Relaxed structures from a DFT study of the ligand transfer F* + B(CH3)3 → CH3* + BF(CH3)2, which hands CH3 to a top Hf atom (originally bonded to 6 F) on amorphous HfF4

They can include metastable forms and reference structures, such as a clean host or a free molecule. Learned potentials proposed many of the starting structures, and made any amorphous part.

A slab (BC3F84H9Hf21), relaxed in r2SCAN+rVV10 with the first 41 atoms held:
118
Lattice="11.8 0 0 0 11.8 0 0 0 27.5" pbc="T T F"
F 5.717 9.584 6
F 1.492 7.548 6.907
F 9.397 2.659 7.144
F 1.214 11.111 7.293
F 5.964 4.958 7.647
F 2.848 3.16 7.697
F 9.274 11.02 7.718
F 5.382 11.571 7.737
F 3.58 6.214 7.822
F 3.494 8.928 7.803
Hf 5.394 9.531 7.841
F 5.854 7.575 8.051
F 11.416 1.073 8.326
F 5.754 2.096 8.572
F 0.294 3.442 8.555
F 7.288 9.639 8.612
F 8.407 6.707 8.658
Hf 2.073 7.484 8.687
Hf 10.201 2.698 8.822
F 10.072 4.825 8.817
F 11.653 7.276 8.796
F 3.118 0.094 8.944
F 1.584 5.478 9.087
Hf 5.205 5.897 9.073
Hf 1.021 11.507 9.11
F 1.482 9.423 9.271
Hf 2.189 3.504 9.42
Hf 8.826 10.73 9.517
Hf 5.036 0.693 9.615
F 9.318 0.978 9.594
F 9.474 8.8 9.646
Hf 9.971 6.732 9.745
F 4.931 10.3 9.732
F 11.016 10.793 9.744
F 8.427 3.249 9.844
F 3.878 7.447 9.807
F 1.375 1.622 9.867
F 7.02 11.754 9.894
F 3.743 4.77 10.005
F 3.712 2.307 10.123
F 6.196 4.356 10.172
F 6.225 6.871 10.562
F 1.627 7.295 10.845
F 10.867 2.781 10.875
F 10.935 5.357 11.009
F 1.737 11.23 11.114
F 6.037 1.946 11.166
F 11.078 7.814 11.201
F 1.283 3.832 11.305
F 8.712 6.676 11.357
F 7.425 8.955 11.374
F 4.198 0.196 11.496
Hf 7.347 3.426 11.558
F 9.034 11.05 11.6
F 8.425 1.673 12.023
F 11.304 0.417 12.101
F 9.166 4.112 12.189
F 6.9 5.219 12.408
Hf 7.029 7.37 12.415
F 2.25 9.213 12.433
Hf 11.334 3.982 12.492
Hf 0.761 7.76 12.61
F 11.566 9.582 12.822
Hf 2.909 11.102 12.78
F 0.592 5.715 12.91
F 4.598 9.965 12.9
F 5.143 6.954 12.976
Hf 9.689 0.485 13.111
F 2.364 1.287 13.06
F 3.956 4.447 13.36
F 2.559 6.957 13.386
F 10.501 2.387 13.463
F 6.839 3.003 13.525
F 10.733 7.353 13.561
F 4.657 1.647 13.689
F 1.097 3.36 13.745
F 6.742 8.889 13.783
F 8.278 6.871 13.948
F 6.451 11.588 13.884
F 9.496 10.43 14.043
F 1.355 10.938 14.141
F 10.399 4.848 14.203
Hf 3.054 2.811 14.37
F 8.366 1.15 14.599
F 11.002 0.261 14.746
Hf 3.938 6.221 14.714
F 0.895 8.435 14.653
F 3.714 11.198 14.698
Hf 11.417 10.047 14.906
Hf 5.494 10.081 14.933
Hf 6.367 1.674 15.031
F 4.495 8.329 14.953
F 5.675 5.733 15.299
Hf 9.945 6.524 15.304
F 2.775 4.576 15.388
F 4.808 2.944 15.586
F 10.157 8.551 15.688
F 2.378 1.807 15.803
F 5.618 0.144 16.107
F 11.548 6.22 16.24
F 6.804 9.631 16.223
F 3.081 6.837 16.293
F 7.195 2.454 16.518
F 8.637 5.988 16.54
H 3.01 9.586 16.469
F 0.179 10.345 16.67
H 4.684 9.906 17.135
C 3.621 9.709 17.365
H 5.517 7.558 17.873
H 3.245 10.613 17.852
B 3.478 8.406 18.258
H 1.237 8.563 18.35
C 4.755 7.598 18.657
H 1.888 7.014 18.936
C 2.073 8.087 18.865
H 4.555 6.585 19.01
H 5.23 8.135 19.491
H 2.064 8.465 19.897

A slab (BC3F84H9Hf21), relaxed in r2SCAN+rVV10 with the first 41 atoms held:
118
Lattice="11.8 0 0 0 11.8 0 0 0 27.5" pbc="T T F"
F 5.717 9.584 6
F 1.492 7.548 6.907
F 9.397 2.659 7.144
F 1.214 11.111 7.293
F 5.964 4.958 7.647
F 2.848 3.16 7.697
F 9.274 11.02 7.718
F 5.382 11.571 7.737
F 3.58 6.214 7.822
F 3.494 8.928 7.803
Hf 5.394 9.531 7.841
F 5.854 7.575 8.051
F 11.416 1.073 8.326
F 5.754 2.096 8.572
F 0.294 3.442 8.555
F 7.288 9.639 8.612
F 8.407 6.707 8.658
Hf 2.073 7.484 8.687
Hf 10.201 2.698 8.822
F 10.072 4.825 8.817
F 11.653 7.276 8.796
F 3.118 0.094 8.944
F 1.584 5.478 9.087
Hf 5.205 5.897 9.073
Hf 1.021 11.507 9.11
F 1.482 9.423 9.271
Hf 2.189 3.504 9.42
Hf 8.826 10.73 9.517
Hf 5.036 0.693 9.615
F 9.318 0.978 9.594
F 9.474 8.8 9.646
Hf 9.971 6.732 9.745
F 4.931 10.3 9.732
F 11.016 10.793 9.744
F 8.427 3.249 9.844
F 3.878 7.447 9.807
F 1.375 1.622 9.867
F 7.02 11.754 9.894
F 3.743 4.77 10.005
F 3.712 2.307 10.123
F 6.196 4.356 10.172
F 6.255 6.863 10.544
F 10.859 2.771 10.877
F 1.651 7.317 10.859
F 10.911 5.338 11.002
F 1.727 11.204 11.127
F 6.024 1.933 11.162
F 11.09 7.786 11.212
F 1.279 3.82 11.301
F 8.702 6.659 11.349
F 4.155 0.226 11.473
F 7.415 8.942 11.453
Hf 7.336 3.415 11.555
F 9.022 11.048 11.598
F 8.408 1.664 12.019
F 11.286 0.405 12.114
F 9.144 4.1 12.206
F 6.875 5.199 12.415
Hf 7.02 7.329 12.437
Hf 11.327 3.98 12.487
F 2.296 9.214 12.496
Hf 0.785 7.762 12.626
F 5.076 7.039 12.849
F 11.572 9.57 12.811
Hf 2.899 11.13 12.791
F 0.593 5.71 12.87
F 4.652 10.07 12.851
F 2.344 1.326 13.016
Hf 9.671 0.488 13.117
F 4.025 4.401 13.299
F 10.496 2.384 13.457
F 6.757 2.941 13.497
F 2.532 6.916 13.475
F 10.777 7.351 13.582
F 1.085 3.358 13.742
F 4.585 1.429 13.798
F 8.335 6.86 13.926
F 6.733 8.808 13.886
F 6.564 11.523 13.942
F 9.483 10.426 14.034
F 1.285 11.029 14.08
F 10.415 4.846 14.202
Hf 3.055 2.829 14.324
F 8.369 1.219 14.61
Hf 4.041 6.214 14.676
F 0.916 8.484 14.664
F 10.945 0.276 14.771
F 3.59 10.957 14.778
F 5.889 5.813 14.931
F 4.315 8.364 14.869
Hf 5.449 10.048 14.891
Hf 11.413 10.064 14.9
Hf 6.358 1.628 15.041
F 2.761 4.628 15.276
Hf 9.969 6.521 15.311
F 4.861 3.022 15.461
F 10.156 8.555 15.684
F 2.436 1.851 15.795
F 5.524 0.084 16.057
F 11.59 6.233 16.223
F 6.307 9.426 16.445
F 8.671 5.946 16.538
F 3.65 6.605 16.478
F 7.098 2.301 16.619
F 0.161 10.377 16.659
H 6.055 4.77 17.475
H 3.888 3.32 18.002
H 2.485 4.41 18.046
H 6.25 6.403 18.155
C 5.825 5.412 18.329
C 3.42 4.14 18.55
B 4.317 5.416 18.757
H 6.386 4.983 19.172
H 4.168 7.591 19.258
H 3.109 3.751 19.527
H 2.645 6.711 19.532
C 3.735 6.634 19.558
H 4.01 6.497 20.613

A slab (BC3F84H9Hf21), relaxed in r2SCAN+rVV10 with the first 41 atoms held:
118
Lattice="11.8 0 0 0 11.8 0 0 0 27.5" pbc="T T F"
F 5.717 9.584 6
F 1.492 7.548 6.907
F 9.397 2.659 7.144
F 1.214 11.111 7.293
F 5.964 4.958 7.647
F 2.848 3.16 7.697
F 9.274 11.02 7.718
F 5.382 11.571 7.737
F 3.58 6.214 7.822
F 3.494 8.928 7.803
Hf 5.394 9.531 7.841
F 5.854 7.575 8.051
F 11.416 1.073 8.326
F 5.754 2.096 8.572
F 0.294 3.442 8.555
F 7.288 9.639 8.612
F 8.407 6.707 8.658
Hf 2.073 7.484 8.687
Hf 10.201 2.698 8.822
F 10.072 4.825 8.817
F 11.653 7.276 8.796
F 3.118 0.094 8.944
F 1.584 5.478 9.087
Hf 5.205 5.897 9.073
Hf 1.021 11.507 9.11
F 1.482 9.423 9.271
Hf 2.189 3.504 9.42
Hf 8.826 10.73 9.517
Hf 5.036 0.693 9.615
F 9.318 0.978 9.594
F 9.474 8.8 9.646
Hf 9.971 6.732 9.745
F 4.931 10.3 9.732
F 11.016 10.793 9.744
F 8.427 3.249 9.844
F 3.878 7.447 9.807
F 1.375 1.622 9.867
F 7.02 11.754 9.894
F 3.743 4.77 10.005
F 3.712 2.307 10.123
F 6.196 4.356 10.172
F 6.248 6.862 10.55
F 10.861 2.774 10.876
F 1.643 7.317 10.854
F 10.915 5.341 11.003
F 1.728 11.206 11.127
F 6.025 1.934 11.162
F 11.083 7.791 11.211
F 1.28 3.825 11.302
F 8.703 6.654 11.35
F 7.42 8.941 11.432
F 4.155 0.227 11.472
Hf 7.337 3.416 11.556
F 9.024 11.049 11.599
F 8.41 1.666 12.021
F 11.287 0.407 12.112
F 9.147 4.099 12.204
F 6.877 5.198 12.422
Hf 7.027 7.334 12.431
Hf 11.329 3.981 12.489
F 2.293 9.215 12.489
Hf 0.777 7.765 12.621
F 11.572 9.576 12.81
F 4.656 10.067 12.845
Hf 2.902 11.127 12.791
F 0.585 5.716 12.88
F 5.099 7.014 12.887
F 2.341 1.32 13.019
Hf 9.673 0.488 13.117
F 3.996 4.411 13.304
F 2.537 6.921 13.439
F 10.503 2.384 13.458
F 6.76 2.943 13.499
F 10.763 7.36 13.58
F 1.092 3.366 13.745
F 4.589 1.43 13.79
F 8.32 6.851 13.932
F 6.753 8.826 13.862
F 6.572 11.535 13.93
F 9.484 10.428 14.037
F 1.294 11.018 14.086
F 10.407 4.848 14.2
Hf 3.059 2.82 14.327
F 8.379 1.224 14.611
Hf 4.001 6.22 14.689
F 0.914 8.474 14.657
F 10.953 0.272 14.77
F 3.603 10.959 14.774
F 4.349 8.37 14.867
Hf 5.468 10.053 14.882
Hf 11.415 10.061 14.901
Hf 6.366 1.631 15.044
F 5.821 5.798 15.053
F 2.781 4.603 15.317
Hf 9.965 6.523 15.313
F 4.861 3.006 15.463
F 10.155 8.556 15.686
F 2.433 1.843 15.797
F 5.534 0.083 16.054
F 11.584 6.224 16.22
F 3.43 6.713 16.417
F 6.365 9.441 16.418
F 8.661 5.965 16.543
F 7.108 2.304 16.619
F 0.173 10.361 16.66
H 5.757 5.255 17.785
H 4.484 4.008 17.859
H 2.03 4.738 18.382
C 4.912 4.876 18.366
H 5.312 7.703 18.721
B 3.864 5.976 18.77
H 1.663 6.413 18.847
C 2.359 5.583 18.99
H 3.621 8.191 18.986
C 4.362 7.411 19.175
H 5.352 4.494 19.299
H 2.249 5.27 20.038
H 4.526 7.412 20.262

A slab (CF83H3Hf21), relaxed in r2SCAN+rVV10 with the first 41 atoms held:
108
Lattice="11.8 0 0 0 11.8 0 0 0 27.5" pbc="T T F"
F 5.717 9.584 6
F 1.492 7.548 6.907
F 9.397 2.659 7.144
F 1.214 11.111 7.293
F 5.964 4.958 7.647
F 2.848 3.16 7.697
F 9.274 11.02 7.718
F 5.382 11.571 7.737
F 3.58 6.214 7.822
F 3.494 8.928 7.803
Hf 5.394 9.531 7.841
F 5.854 7.575 8.051
F 11.416 1.073 8.326
F 5.754 2.096 8.572
F 0.294 3.442 8.555
F 7.288 9.639 8.612
F 8.407 6.707 8.658
Hf 2.073 7.484 8.687
Hf 10.201 2.698 8.822
F 10.072 4.825 8.817
F 11.653 7.276 8.796
F 3.118 0.094 8.944
F 1.584 5.478 9.087
Hf 5.205 5.897 9.073
Hf 1.021 11.507 9.11
F 1.482 9.423 9.271
Hf 2.189 3.504 9.42
Hf 8.826 10.73 9.517
Hf 5.036 0.693 9.615
F 9.318 0.978 9.594
F 9.474 8.8 9.646
Hf 9.971 6.732 9.745
F 4.931 10.3 9.732
F 11.016 10.793 9.744
F 8.427 3.249 9.844
F 3.878 7.447 9.807
F 1.375 1.622 9.867
F 7.02 11.754 9.894
F 3.743 4.77 10.005
F 3.712 2.307 10.123
F 6.196 4.356 10.172
F 6.268 6.85 10.53
F 10.859 2.769 10.88
F 1.658 7.329 10.863
F 10.91 5.324 10.995
F 1.719 11.213 11.13
F 6.025 1.931 11.169
F 1.288 3.799 11.307
F 8.672 6.634 11.312
F 11.082 7.763 11.251
F 4.145 0.244 11.474
Hf 7.344 3.41 11.543
F 7.404 8.914 11.517
F 9.026 11.048 11.601
F 8.415 1.659 12.022
F 11.292 0.398 12.124
F 9.149 4.094 12.226
F 6.866 5.18 12.382
Hf 11.33 3.989 12.486
Hf 6.98 7.296 12.485
F 2.31 9.227 12.499
Hf 0.807 7.774 12.632
F 4.941 7.164 12.66
F 0.626 5.71 12.82
F 11.578 9.569 12.819
Hf 2.886 11.156 12.79
F 4.637 10.109 12.864
F 2.371 1.367 13.033
Hf 9.675 0.488 13.12
F 4.179 4.451 13.286
F 10.516 2.384 13.461
F 6.79 2.954 13.504
F 2.516 6.923 13.55
F 10.895 7.342 13.68
F 4.608 1.49 13.804
F 1.108 3.388 13.753
F 8.462 6.987 13.813
F 6.675 8.825 13.917
F 9.49 10.424 14.038
F 6.558 11.543 13.964
F 1.269 11.073 14.066
F 10.456 4.867 14.22
Hf 3.089 2.896 14.309
F 6.144 6.231 14.5
Hf 4.177 6.268 14.526
F 8.378 1.225 14.619
F 0.978 8.554 14.682
F 10.935 0.281 14.791
F 3.572 11.004 14.784
F 4.246 8.393 14.862
Hf 5.421 10.075 14.901
Hf 11.419 10.072 14.905
Hf 6.374 1.652 15.048
F 2.799 4.736 15.171
Hf 9.997 6.518 15.362
F 4.902 3.102 15.45
F 10.189 8.556 15.721
F 2.492 1.959 15.81
F 5.509 0.127 16.064
H 0.887 6.147 16.067
F 4.226 6.378 16.401
F 8.588 5.949 16.462
F 6.213 9.453 16.488
F 7.115 2.322 16.629
C 11.734 6.092 16.602
F 0.179 10.391 16.664
H 11.667 5.08 17.019
H 0.005 6.781 17.453

A slab (BC3F84H9Hf21), relaxed in r2SCAN+rVV10 with the first 41 atoms held:
118
Lattice="11.8 0 0 0 11.8 0 0 0 27.5" pbc="T T F"
F 5.717 9.584 6
F 1.492 7.548 6.907
F 9.397 2.659 7.144
F 1.214 11.111 7.293
F 5.964 4.958 7.647
F 2.848 3.16 7.697
F 9.274 11.02 7.718
F 5.382 11.571 7.737
F 3.58 6.214 7.822
F 3.494 8.928 7.803
Hf 5.394 9.531 7.841
F 5.854 7.575 8.051
F 11.416 1.073 8.326
F 5.754 2.096 8.572
F 0.294 3.442 8.555
F 7.288 9.639 8.612
F 8.407 6.707 8.658
Hf 2.073 7.484 8.687
Hf 10.201 2.698 8.822
F 10.072 4.825 8.817
F 11.653 7.276 8.796
F 3.118 0.094 8.944
F 1.584 5.478 9.087
Hf 5.205 5.897 9.073
Hf 1.021 11.507 9.11
F 1.482 9.423 9.271
Hf 2.189 3.504 9.42
Hf 8.826 10.73 9.517
Hf 5.036 0.693 9.615
F 9.318 0.978 9.594
F 9.474 8.8 9.646
Hf 9.971 6.732 9.745
F 4.931 10.3 9.732
F 11.016 10.793 9.744
F 8.427 3.249 9.844
F 3.878 7.447 9.807
F 1.375 1.622 9.867
F 7.02 11.754 9.894
F 3.743 4.77 10.005
F 3.712 2.307 10.123
F 6.196 4.356 10.172
F 6.224 6.87 10.563
F 1.625 7.293 10.843
F 10.868 2.782 10.875
F 10.936 5.359 11.009
F 1.738 11.231 11.113
F 6.037 1.946 11.166
F 11.078 7.815 11.201
F 1.283 3.834 11.305
F 8.713 6.675 11.358
F 7.425 8.955 11.374
F 4.201 0.196 11.497
Hf 7.347 3.426 11.558
F 9.035 11.048 11.601
F 8.425 1.671 12.023
F 11.305 0.419 12.1
F 9.166 4.112 12.188
F 6.901 5.219 12.408
Hf 7.03 7.37 12.416
F 2.249 9.213 12.43
Hf 11.334 3.982 12.492
Hf 0.761 7.76 12.609
F 11.566 9.585 12.822
Hf 2.91 11.101 12.779
F 0.589 5.717 12.915
F 4.597 9.961 12.9
F 5.145 6.952 12.98
Hf 9.69 0.485 13.111
F 2.364 1.286 13.059
F 3.954 4.447 13.361
F 2.56 6.956 13.379
F 10.5 2.388 13.464
F 6.841 3.003 13.525
F 10.73 7.358 13.561
F 4.658 1.651 13.687
F 1.096 3.36 13.746
F 6.742 8.889 13.784
F 8.277 6.871 13.949
F 6.449 11.587 13.883
F 9.496 10.431 14.045
F 1.359 10.936 14.141
F 10.396 4.848 14.203
Hf 3.053 2.809 14.371
F 8.366 1.147 14.598
F 0.897 8.434 14.65
F 11.005 0.261 14.744
Hf 3.933 6.221 14.713
F 3.717 11.202 14.696
Hf 11.419 10.047 14.906
Hf 5.494 10.079 14.934
Hf 6.367 1.673 15.03
F 4.497 8.327 14.955
F 5.666 5.731 15.311
Hf 9.947 6.526 15.304
F 2.776 4.573 15.392
F 4.805 2.938 15.589
F 10.161 8.552 15.69
F 2.374 1.804 15.801
F 5.621 0.143 16.108
F 11.551 6.219 16.237
F 6.805 9.631 16.224
F 3.061 6.843 16.282
F 7.195 2.454 16.515
F 8.64 6.004 16.547
H 3.011 9.585 16.464
F 0.186 10.344 16.668
H 4.681 9.921 17.133
C 3.621 9.708 17.361
H 5.53 7.556 17.82
H 3.236 10.604 17.855
B 3.495 8.396 18.244
H 1.255 8.513 18.335
C 4.78 7.588 18.617
C 2.098 8.072 18.869
H 4.589 6.572 18.966
H 1.929 7 18.986
H 5.268 8.12 19.446
H 2.083 8.499 19.881
